crystal  space group  system  method  density of states within about 0.4 eV of the Fermi energy [states/eV per atom]
tetragonal Ti4CN3  P4/mmm  neutral N(C) defect, 32 atoms/cell  LAK  0.363